{"compound": "orthorhombic scandium platinum silicide (ScPt2Si)", "space_group": "Cmcm", "method": "PBEsol", "energy of formation [eV/atom]": -1.19}
{"compound": "trigonal Y2H3Te", "space_group": "P-3m1", "method": "r2SCAN", "energy of formation [eV/atom]": -0.87}